Relaxed structures from a DFT study of interstitial B near the interface of SiO2 on Si(001) (model 2)

They can include metastable forms and reference structures, such as a clean host or a free molecule. Learned potentials proposed many of the starting structures, and made any amorphous part.

A periodic cell (BH12O168Si334, charge -1), relaxed in HSE06:
515
Lattice="12.1738 12.1738 0 -12.1738 12.1738 0 0.0833 -0.0539 29.9199" pbc="T T T"
H -0.079 8.152 0.064
H -0.074 20.337 0.075
Si -3.133 6.942 0.232
Si -3.126 19.113 0.229
Si 7.025 10.732 0.551
Si -5.143 10.754 0.557
Si 4.102 5.26 0.689
O -4.339 7.932 0.688
O 7.834 7.914 0.7
Si 4.105 17.422 0.693
Si -11.245 12.576 0.842
Si 0.934 12.579 0.844
O -3.567 17.733 0.944
O -3.589 5.574 0.96
Si -2.129 3.004 1.104
O 3.903 6.811 1.091
Si -1.031 7.744 1.11
Si -2.125 15.182 1.117
O 3.898 18.972 1.095
Si -1.03 19.92 1.113
Si 0.008 4.092 1.226
O -10.131 11.425 1.169
O 2.046 11.428 1.177
H -8.654 13.403 1.174
H 3.527 13.396 1.174
Si -7.268 13.933 1.249
Si 4.915 13.921 1.25
Si 0.007 16.268 1.25
Si -1.262 11.64 1.283
Si 10.909 11.632 1.293
O 2.987 9.102 1.911
O 2.991 21.273 1.905
Si 7.309 8.838 1.967
Si -4.86 8.85 1.962
Si -6.023 12.23 2.23
Si 6.153 12.213 2.231
Si 1.128 2.336 2.305
Si -3.442 4.586 2.256
Si 1.13 14.509 2.316
Si -3.44 16.765 2.259
Si 3.546 7.657 2.44
Si -7.436 15.938 2.385
Si 4.744 15.927 2.386
Si 3.548 19.829 2.439
Si -0.127 6.061 2.477
Si -1.178 9.649 2.482
Si -9.659 10.562 2.473
Si 2.515 10.563 2.481
Si -2.249 13.321 2.502
Si 9.919 13.321 2.499
Si -0.129 18.242 2.487
Si -1.183 21.818 2.492
Si -6.581 8.013 3.529
Si 5.588 8.01 3.535
Si -3.141 9.194 3.634
Si 9.028 9.187 3.641
Si -7.817 11.499 3.626
Si 4.357 11.494 3.635
Si -4.243 12.842 3.65
Si 6.74 16.442 3.556
Si -5.438 16.452 3.552
Si 2.955 3.006 3.687
Si 1.793 6.675 3.713
Si 7.931 12.828 3.652
Si 2.959 15.177 3.692
Si 1.794 18.85 3.715
Si -1.901 5.454 3.837
Si 0.635 10.22 3.846
Si -1.904 17.636 3.844
Si 0.638 22.389 3.842
Si -0.526 1.811 3.881
Si -0.526 13.989 3.893
Si -6.039 6.129 4.906
Si 6.133 6.131 4.912
Si -2.534 7.353 5.049
Si -7.229 9.726 5.034
Si 4.941 9.719 5.042
Si -3.68 11.003 5.025
Si 8.492 10.991 5.036
Si -8.491 13.343 4.982
Si 3.679 13.338 4.989
Si 7.308 14.645 5.003
Si -4.862 14.66 5.002
Si 2.394 4.838 5.058
Si 0.05 12.107 5.144
Si 2.393 17.012 5.059
Si -2.538 19.526 5.064
Si 0.049 24.276 5.133
Si -1.198 3.65 5.164
Si 1.224 8.427 5.181
Si -1.201 15.833 5.174
Si 1.223 20.598 5.181
Si 4.294 5.485 6.314
Si 4.295 17.653 6.312
Si -4.312 6.707 6.409
Si -0.675 7.889 6.437
Si -9.066 9.092 6.406
Si 3.105 9.094 6.419
Si -5.461 10.377 6.416
Si 6.708 10.359 6.426
Si 10.341 11.532 6.412
Si -1.842 11.551 6.411
Si -10.277 12.735 6.416
Si 1.896 12.738 6.433
Si -6.682 14.015 6.356
Si 5.489 13.998 6.362
Si -3.063 15.217 6.439
Si 9.119 15.195 6.428
Si -4.318 18.88 6.423
Si -0.672 20.059 6.445
Si 0.619 4.269 6.488
Si 0.62 16.448 6.497
Si -6.063 12.208 7.749
Si -7.28 15.846 7.721
Si 4.886 15.832 7.716
Si 3.688 19.447 7.745
Si 1.255 2.396 7.765
Si -3.657 4.867 7.751
Si -0.029 6.089 7.814
Si 3.686 7.272 7.757
Si -4.885 8.542 7.765
Si 7.281 8.529 7.788
Si -1.241 9.737 7.775
Si -9.687 10.917 7.768
Si 2.487 10.921 7.788
Si 6.098 12.184 7.754
Si -2.435 13.38 7.771
Si 9.741 13.356 7.768
Si 1.248 14.577 7.781
Si -3.669 17.054 7.782
Si -0.029 18.265 7.83
Si -1.235 21.897 7.791
Si -0.583 1.772 9.111
Si 3.072 3.048 9.099
Si -1.849 5.459 9.148
Si 1.83 6.717 9.117
Si -6.695 7.92 9.121
Si -3.064 9.137 9.126
Si 9.114 9.112 9.142
Si 0.608 10.346 9.105
Si -7.875 11.576 9.101
Si 4.301 11.562 9.139
Si 7.93 12.736 9.124
Si -4.244 12.792 9.136
Si -0.599 13.974 9.131
Si 3.072 15.211 9.115
Si -5.481 16.437 9.143
Si 6.712 16.407 9.102
Si 1.843 18.892 9.121
Si 0.628 22.501 9.11
Si 5.469 7.913 9.152
Si -1.852 17.645 9.172
Si 2.442 4.875 10.445
Si -6.033 6.089 10.431
Si -1.223 3.594 10.451
Si 6.106 6.103 10.504
Si -2.444 7.324 10.472
Si 1.21 8.547 10.482
Si 4.88 9.748 10.514
Si -7.28 9.769 10.468
Si 8.523 10.923 10.516
Si -3.635 10.97 10.495
Si 0.013 12.15 10.502
Si -8.492 13.388 10.456
Si 3.669 13.377 10.491
Si -4.865 14.6 10.504
Si 7.301 14.552 10.456
Si -1.234 15.794 10.491
Si 2.455 17.051 10.451
Si -2.445 19.492 10.517
Si 1.237 20.71 10.507
Si 0.025 24.3 10.499
Si 0.6 4.251 11.775
Si 4.258 5.484 11.813
Si -4.248 6.725 11.833
Si -0.638 7.952 11.834
Si -9.099 9.195 11.836
Si 3.014 9.195 11.838
Si -5.465 10.382 11.835
Si -10.298 12.758 11.826
Si -6.697 13.971 11.849
Si 9.13 15.122 11.8
Si 0.613 16.447 11.791
Si 4.334 17.63 11.756
Si 6.712 10.313 11.894
Si -1.807 11.544 11.882
Si 10.377 11.486 11.869
Si 1.846 12.754 11.862
Si 5.501 13.94 11.852
Si -3.054 15.214 11.886
Si -4.256 18.911 11.892
Si -0.613 20.114 11.865
Si 3.784 19.495 13.042
Si 1.24 2.429 13.115
Si -3.658 4.815 13.067
Si -0.071 6.076 13.1
Si 3.658 7.355 13.104
Si 1.26 14.636 13.129
Si 4.94 15.816 13.141
Si -4.793 8.606 13.191
Si -6.119 12.148 13.248
Si 9.708 13.29 13.195
Si -2.444 13.363 13.231
Si -7.269 15.827 13.155
Si -3.683 17.069 13.218
Si -0.034 18.254 13.153
Si 7.335 8.543 13.316
Si -1.189 9.744 13.303
Si -9.695 10.984 13.287
Si 2.403 10.954 13.316
Si 6.019 12.098 13.257
Si -1.183 21.89 13.338
Si 1.768 6.748 14.337
Si 1.932 18.879 14.261
Si -0.582 1.775 14.432
Si -1.903 5.416 14.45
Si 3.068 3.032 14.461
Si 5.45 7.848 14.53
Si -6.611 7.946 14.476
Si -0.554 14.04 14.474
Si 3.122 15.2 14.459
Si 6.772 16.408 14.504
Si -4.299 12.748 14.592
Si 7.866 12.654 14.574
Si -5.531 16.542 14.565
Si -1.86 17.672 14.576
Si -3.021 9.183 14.681
Si -7.878 11.516 14.731
Si 4.226 11.479 14.722
Si 0.676 22.554 14.693
Si 9.176 9.122 14.769
Si 0.589 10.367 14.756
Si 2.402 4.944 15.629
Si 2.634 17.154 15.629
Si 1.617 20.629 15.748
Si -1.263 3.559 15.763
Si -5.772 6.181 15.768
Si -2.754 7.123 15.847
Si 7.388 14.565 15.832
Si -4.796 14.687 15.824
Si -1.144 15.846 15.845
Si 1.123 8.349 15.944
Si 3.664 13.447 15.932
Si -8.504 13.469 15.94
Si -0.016 0.121 15.993
Si 6.197 6.196 15.963
Si 4.747 9.523 16.045
Si -0.007 12.36 16.001
Si -7.184 9.598 16.08
Si 8.452 10.947 16.141
Si -3.638 11.034 16.117
Si -2.217 19.461 16.075
O -4.28 6.652 16.404
Si 0.528 4.456 16.913
Si 4.045 5.976 16.915
Si 0.726 16.764 16.947
Si 4.314 18.186 16.978
Si -0.054 19.716 16.966
Si -0.693 7.29 17.116
Si 10.092 12.374 17.224
Si -2.056 12.511 17.207
Si 5.555 14.128 17.179
Si -6.612 14.195 17.19
Si 9.328 14.688 17.163
Si -2.839 14.834 17.165
Si 3.13 8.169 17.29
Si -10.385 13.094 17.315
Si 1.794 13.15 17.329
Si 3.444 20.403 17.259
Si 6.601 9.96 17.44
Si -5.342 10.014 17.499
O -0.103 5.837 17.568
O 0.295 18.226 17.581
O 5.33 15.491 18.036
B -2.978 19.272 17.994
O -6.904 15.517 18.084
H -10.023 11.974 18.218
H 2.162 12.046 18.248
O -6.15 13.045 18.238
O 5.981 13.011 18.272
O -4.275 19.162 18.306
O -0.003 20.743 18.258
Si 1.429 3.006 18.472
O -0.794 8.085 18.528
Si 1.498 15.248 18.504
O -3.061 3.237 18.644
Si 4.201 4.431 18.639
O -3.094 15.568 18.637
Si 4.32 16.579 18.672
O 2.918 8.415 18.913
O 3.122 20.607 18.87
O 2.848 3.602 19.014
Si 7.07 8.211 19.013
Si -6.123 11.63 18.992
Si 5.941 11.564 18.976
O 2.938 15.81 19.046
O -2.135 19.515 19.046
O -2.218 10.191 19.095
O -2.056 22.156 19.066
O -3.302 7.872 19.321
Si -4.852 8.394 19.254
Si -1.668 11.689 19.349
Si -1.209 20.814 19.312
O -5.798 7.064 19.379
Si 10.504 11.537 19.365
Si -1.913 8.673 19.503
O -7.605 11.366 19.604
O 4.459 11.353 19.602
O 5.781 7.495 19.686
O 0.446 2.929 19.76
O -0.105 11.716 19.824
O 0.499 15.18 19.782
O -0.125 23.877 19.878
O 4.81 5.01 20.025
H 7.864 8.803 20.11
O 4.952 17.115 20.061
O 6.988 11.555 20.22
O -5.09 11.712 20.242
Si 8.911 15.215 20.238
Si -3.298 15.416 20.237
Si 2.81 8.287 20.524
H -5.115 9.173 20.488
O 7.895 13.995 20.512
O -4.272 14.169 20.539
Si 3.116 20.445 20.483
O 9.573 11.997 20.605
O -2.513 12.258 20.61
Si 5.544 18.519 20.585
Si 5.161 6.415 20.723
O -9.829 12.167 20.766
O 2.311 12.196 20.828
O -0.668 20.913 20.807
O -1.857 2.678 20.932
O 1.284 7.983 20.938
Si -8.497 11.255 20.939
O -1.861 15.125 20.913
O -3.858 4.352 20.981
O -1.313 8.684 20.99
Si 3.616 11.235 20.966
Si 8.073 12.46 20.992
Si -4.032 12.646 21.014
O -3.982 16.695 20.971
O 4.332 19.504 20.99
O 1.738 19.842 21.068
Si -0.273 2.722 21.174
O 3.773 7.139 21.169
O -8.91 9.72 21.157
O 3.196 9.702 21.19
Si -11.396 12.102 21.173
Si 0.729 12.129 21.159
Si -0.282 14.974 21.168
O 0.153 13.524 21.728
O 0.266 1.33 21.782
Si -0.098 7.947 21.755
O -0.413 18.589 21.831
Si 0.29 20.036 21.752
O -5.699 5.97 21.86
O -0.56 6.409 21.869
O -5.962 18.181 21.906
O 0.038 3.876 22.24
O -7.63 11.689 22.223
O 4.528 11.664 22.223
O 0.584 11.009 22.286
O 0.1 16.045 22.299
Si 7.416 16.892 22.283
Si -4.91 16.991 22.279
O 0.673 23.184 22.331
H 7.894 12.326 22.439
H -4.197 12.49 22.46
O -5.651 15.615 22.737
O 6.589 15.568 22.732
Si -0.201 5.287 22.955
Si -0.194 17.472 22.962
O 0.019 8.673 23.206
O 0.274 20.799 23.188
O -3.877 5.146 23.578
Si 0.005 10.252 23.567
O -3.997 17.417 23.56
Si 0.095 22.366 23.573
O 1.143 5.753 23.699
O -7.214 13.726 23.723
O 4.989 13.715 23.718
O 10.73 10.653 23.808
O -1.49 10.814 23.816
Si -7.576 12.162 23.758
Si 4.606 12.154 23.751
O 1.107 17.946 23.77
O -1.43 17.496 23.981
O -1.335 5.27 24.09
Si -6.105 14.826 24.075
Si 6.118 14.796 24.073
O -9.017 11.903 24.44
O 3.162 11.918 24.439
Si -2.73 4.743 24.649
O -6.462 11.38 24.612
O 5.729 11.376 24.598
Si -2.817 17 24.594
O -2.589 3.133 24.77
O -3.979 10.634 24.804
O 8.214 10.581 24.786
O 7.343 14.025 24.816
O -4.882 14.067 24.832
O -2.681 15.391 24.754
O 0.956 10.529 24.854
O 0.975 22.679 24.901
O 3.206 5.266 25.044
O 5.607 6.33 24.978
O -5.855 8.863 24.978
O 6.299 8.86 24.964
Si 9.734 11.043 25.024
O 3.215 17.362 25.027
O 5.58 18.514 24.954
Si -2.475 11.133 25.052
O -6.767 15.902 25.066
O 5.47 15.895 25.052
Si 1.618 5.41 25.188
O -2.564 12.746 25.246
O 9.657 12.663 25.2
Si 1.636 17.561 25.226
Si 6.723 10.368 25.348
Si -5.462 10.38 25.363
Si 8.841 14.045 25.441
Si 4.711 5.094 25.51
Si -9.779 10.984 25.518
Si 2.373 10.993 25.491
Si -3.387 14.125 25.458
Si 4.73 17.245 25.488
O 0.965 3.982 25.631
O 0.95 16.147 25.659
Si -6.146 7.577 25.891
Si 6.014 7.59 25.898
O -8.866 9.713 25.922
O 3.276 9.714 25.89
O -2.996 5.42 26.098
O -3.032 17.685 26.051
O 1.213 6.631 26.179
O -1.871 10.227 26.244
O 1.287 18.783 26.232
O -1.868 22.34 26.251
O -9.267 14.623 26.538
O 2.89 14.617 26.577
O -4.821 7.202 26.732
O 0.449 1.563 26.849
Si 1.381 2.911 26.778
O 7.328 7.262 26.777
Si 1.363 15.078 26.808
O -7.334 7.889 26.938
O 4.798 7.888 26.913
O -10.021 11.772 26.904
O 2.129 11.767 26.884
O 0.429 13.732 26.868
O -5.531 10.544 26.991
O 6.646 10.537 26.976
O 8.763 14.336 27.025
O -3.444 14.412 27.045
O 4.713 5.136 27.125
O 4.734 17.299 27.104
H -8.554 14.795 27.157
H 3.602 14.793 27.198
Si -3.918 5.992 27.297
Si -8.446 8.985 27.312
Si 3.694 8.991 27.283
Si -3.931 18.212 27.289
O -0.192 8.507 27.502
O -0.148 20.675 27.519
Si 1.05 7.43 27.578
Si -1.063 9.888 27.588
Si 1.091 19.598 27.616
Si -1.041 22.044 27.592
Si -11.273 12.407 27.692
Si 0.896 12.401 27.7
O -4.891 16.987 27.765
O 7.291 16.952 27.785
O 2.385 8.292 27.919
O -0.165 11.202 27.888
O -0.163 23.38 27.86
O 2.426 20.458 27.958
O -6.752 15.077 28.099
O 5.405 15.065 28.104
O 1.188 3.689 28.164
O 1.159 15.861 28.189
Si -6.42 16.669 28.162
Si 5.753 16.655 28.16
O 4.406 10.024 28.319
O 5.469 12.441 28.292
O -6.7 12.454 28.299
O -7.749 10.024 28.353
Si 5.816 10.846 28.362
Si -6.349 10.859 28.38
O -3.057 6.573 28.544
O -2.885 12.345 28.527
O 9.294 12.312 28.538
O -3.052 18.76 28.538
Si -3.319 13.903 28.558
Si 8.863 13.869 28.55
O 0.888 6.273 28.716
O -2.186 9.802 28.774
O 0.905 18.449 28.758
O -2.155 21.955 28.787
Si -6.332 13.835 29.065
Si 5.841 13.82 29.06
O -10.914 12.906 29.192
O 1.279 12.901 29.194
Si 1.296 4.798 29.309
O -4.739 13.97 29.316
O 7.435 13.956 29.292
Si 1.296 16.965 29.336
O -2.335 2.646 29.417
O -2.334 14.839 29.428
Si -2.784 11.107 29.606
Si 9.397 11.077 29.616
O -6.705 17.288 29.615
O 5.462 17.286 29.607
O 2.851 4.769 29.805
O 2.857 16.917 29.812
